With r²SCAN+rVV10, we obtain for a film of Fm-3m Ir(100) on Fm-3m Co(100) a work of separation of 5.10 J/m², a shortest interatomic distance across the interface of 2.34 angstrom and a Φ(Ir) − Φ(Co) of 1.25 eV.
Calculations on the interface of Cd0.25Mg0.75S0.625Se0.375 with Cd0.1875Mg0.8125S0.125Se0.875, strained to InP (001) with HSE06 + SOC yield a conduction band offset E_c(Cd0.1875Mg0.8125S0.125Se0.875) − E_c(Cd0.25Mg0.75S0.625Se0.375) of 0.055 eV, a valence band offset E_v(Cd0.25Mg0.75S0.625Se0.375) − E_v(Cd0.1875Mg0.8125S0.125Se0.875) of -0.141 eV, a theoretical E_g(Cd0.25Mg0.75S0.625Se0.375) of 3.150 eV and a theoretical E_g(Cd0.1875Mg0.8125S0.125Se0.875) of 3.064 eV.
With r²SCAN+rVV10, we obtain for Fm-3m BaF2(110) on P42/mnm RuO2(100) (remark: this method missed its lab check) an out-of-plane optical permittivity ε_∞,⊥ of the film of 2.30.
With r²SCAN+rVV10, we obtain for a film of P-3m1 Ag2F(10-10) on P6_3/mmc LiNbO2(0001) a shortest interatomic distance across the interface of 1.80 angstrom and an interface dipole of 3.31 eV.
With r²SCAN+rVV10, we obtain for a film of P6/mmm TaB2(10-11) on P-3m1 La2O3(01-11) a shortest interatomic distance across the interface of 1.47 angstrom and an interface dipole of 1.86 eV.
With r2SCAN meta-GGA, we obtain for the InGaP2(001)–NbAu2 interface an interface energy E_int of 0.85 J/m².
With HSE06 + SOC, we obtain for Al0.5Ga0.5As/AlAs0.8125P0.1875 on Al0.5Ga0.5As(001) a conduction band offset E_c(AlAs0.8125P0.1875) − E_c(Al0.5Ga0.5As) of -0.359 eV, a valence band offset E_v(Al0.5Ga0.5As) − E_v(AlAs0.8125P0.1875) of 0.353 eV, a theoretical E_g(Al0.5Ga0.5As) of 1.955 eV and a theoretical E_g(AlAs0.8125P0.1875) of 1.950 eV.
Calculations on an I-42m Cu2HgSiTe4(001)/P-3m1 BaMg2P2(10-11) junction with r²SCAN+rVV10 with HSE06 band edges yield a valence band offset E_v(Cu2HgSiTe4) − E_v(BaMg2P2) of 0.21 eV and a conduction band offset E_c(Cu2HgSiTe4) − E_c(BaMg2P2) of -0.85 eV.
With r2SCAN meta-GGA, we obtain for Er substituting for Co at the sevenfold-coordinated CoSi2(001)/Si(001) interface (at a coverage of 0.84 × 10¹⁴ atoms cm⁻²) (remark: another sort of site lies lower; the contact is strongly strained; an idealized interface; this method failed its lab check) a dopant energy at the interface relative to that in bulk CoSi2 of -4.50 eV.
Calculations on the interface of PbHfO3 with KNbO3, strained to KNbO3 (001) with a dielectric-dependent hybrid + SOC yield a valence band offset E_v(PbHfO3) − E_v(KNbO3) of 0.704 eV, a theoretical E_g(PbHfO3) of 3.058 eV and a theoretical E_g(KNbO3) of 2.889 eV.
Calculations on GaSe on Mo0.25W0.75Se2 with HSE06 with r²SCAN's spin-orbit shift yield a theoretical E_g(Mo0.25W0.75Se2) of 1.741 eV and a theoretical E_g(GaSe) of 2.983 eV.
Calculations on crystalline NbZrN2 on amorphous ZrO2, interfacial oxygen 4.5 nm⁻² with r2SCAN meta-GGA (remark: a learned potential made the glass) yield a vacuum work function of the separated metal slab of 5.770 eV.
Calculations on the Ge(111)–NiGe interface with r2SCAN meta-GGA yield an interface energy E_int of 1.05 J/m².
Calculations on interfacial As occupying Ge or Si lattice sites in the SiO2/Si0.75Ge0.25(001) heterostructure (at a coverage of 1.66 × 10¹⁴ atoms cm⁻²) with r2SCAN meta-GGA (remark: a nearly equal site gives another shift; energies inside the oxide are probably several eV too high; an idealized interface; this method failed its lab check) yield an energy difference ΔE (Ge site in the bulk-like region of Si0.75Ge0.25 minus main interfacial site) of -0.09 eV, an energy difference ΔE (Si site in the bulk-like region of Si0.75Ge0.25 minus main interfacial site) of -0.01 eV, an E(Ge site, 6th atomic layer of Si0.75Ge0.25) − E(main interface site) of -0.03 eV, a ΔE vs. main interface site (Ge site, 3rd atomic layer of Si0.75Ge0.25) of 0.09 eV, an E_rel (Si site, Si0.75Ge0.25 atomic layer 2, main interface site = 0) of 0.04 eV and an E_rel (Ge site, Si0.75Ge0.25 atomic layer 2, main interface site = 0) of 0.00 eV.
Calculations on a film of F-43m AlAs(110) on P3_121 BiPO4(10-10) with r²SCAN+rVV10 yield a shortest interatomic distance across the interface of 1.81 angstrom.
Calculations on Hf on O-terminated diamond(001) with r²SCAN with HSE06 band edges (remark: this method failed its lab check) yield a Schottky barrier Φ_n of 2.93 eV and a Schottky barrier Φ_p of 2.37 eV.